Computed values

optB88-vdW//rev-vdW-DF2 predicts that CH3CH2OH/Ir(111) (methylcyclopentadienyl precoverage 1.9 nm⁻²) (periodic surface cell of 1.61 square nanometres) (remark: the same calculation in rev-vdW-DF2 missed its lab check on clean surfaces) has an adsorption energy E_ads (negative = bound) of -0.73 eV.
r2SCAN+rVV10//rev-vdW-DF2 predicts that (CH3)2NNH2 on Cp-precovered Rh(111) (1.9 Cp/nm²) (periodic surface cell of 1.57 square nanometres) (remark: the same calculation in rev-vdW-DF2 missed its lab check on clean surfaces; the slab's lower magnetic state isn't used) has an adsorption energy E_ads (negative = bound) of -1.49 eV.
r2SCAN+rVV10//rev-vdW-DF2 gives Si2H6 on tetragonal MoSi2(112), Si-terminated, precovered with (CH3)3CN (2.4 nm⁻²) (periodic surface cell of 1.65 square nanometres) (remark: the same calculation in rev-vdW-DF2 missed its lab check on clean surfaces) an adsorption energy E_ads (negative = bound) of -0.33 eV.
RPBE-D3//r2SCAN+rVV10 gives GaEt3 adsorbed on bare GaAs(110) (not dissociated, surface concentration 0.74E14 cm-2) (remark: the same calculation in r2SCAN+rVV10 missed its lab check; at best metastable, as a reacted form is lower in r2SCAN+rVV10) an adsorption energy (negative if bound) of -0.99 eV.
rev-vdW-DF2 predicts that N2H4 adsorbed on the clean Ti(0001) surface (not dissociated, surface concentration 0.84E14 cm-2) (remark: the same calculation in r2SCAN+rVV10 missed its lab check; the program warned about an electronic state; at best metastable, as a reacted form is lower in r2SCAN+rVV10) has an adsorption energy (negative if bound) of -1.70 eV.
RPBE-D3//r2SCAN+rVV10 predicts that phenol adsorbed on bare monoclinic ZrO2(-111) (not dissociated, surface concentration 0.75E14 cm-2) (remark: at best metastable, as a reacted form is lower in r2SCAN+rVV10) has an adsorption energy (negative if bound) of -1.33 eV.
r2SCAN+rVV10//rev-vdW-DF2 gives CoCp2 adsorbed on Co/Si-terminated CoSi(100) precovered with 3.8 I per nm² (periodic surface cell of 1.56 square nanometres) (remark: the same calculation in rev-vdW-DF2 missed its lab check on clean surfaces; the search may have missed a lower arrangement of the layer; the slab's lower magnetic state isn't used) an adsorption energy E_ads (negative = bound) of -2.27 eV.
r2SCAN+rVV10//rev-vdW-DF2 predicts that vtms adsorbed on Al/Cu-terminated θ-CuAl2(101) (vtms: vinyltrimethylsilane, SiC5H12) (remark: the same calculation in rev-vdW-DF2 missed its lab check) has an adsorption energy E_ads (negative = bound) of -1.03 eV and a formation energy relative to CH4(g), SiH4(g) and H2(g) of 2.44 eV.